DFT results

| compound | symmetry | method | remark | energy relative to the composition-weighted average of TaNb3B4 and TaNb3C4 in their Cm forms [meV per atom] |
|---|---|---|---|---|
| Nb3TaB2C2 | Cm, monoclinic | WC | doubtful: it includes the strain energy of another functional's geometry | 350.4 |
| Nb3TaBC3 | Cm, monoclinic | N12 | doubtful: the cell and its end members may not have kept one structure | 461.4 |
| Nb3TaB3C | Cm, monoclinic | HSE06 hybrid DFT | doubtful: the cell and its end members may not have kept one structure | 192.3 |